AuNi (space group P4/nmm, #129) / LDA / density of states within about 0.2 eV of the Fermi energy: 1.156 states/eV per atom / Fermi velocity averaged over the Fermi surface: 2.200 10⁵ m/s / spin polarisation near the Fermi level: -56.32 % / largest on-site spin moment: 0.430 Bohr magnetons
Ag2GaY3 (space group P4/mmm, #123) / mBEEF / density of states within about 0.2 eV of the Fermi energy: 0.573 states/eV per atom
CGe2Si2Zr (space group Imm2, #44) / BEEF-vdW (remark: doubtful) / density of states within about 0.2 eV of the Fermi energy: 0.365 states/eV per atom
Au2BiCu2Sn (space group I4mm, #107) / HSE06 / density of states within about 0.2 eV of the Fermi energy: 0.289 states/eV per atom